Calculated properties

WOsB4 [P-6m2, no. 187]
functional: r2SCAN
density: 12.50 g/cm³
energy above competing phases: 5 meV/atom
cohesive energy: 7.11 eV/atom
states at Fermi level: 0.29 per eV per atom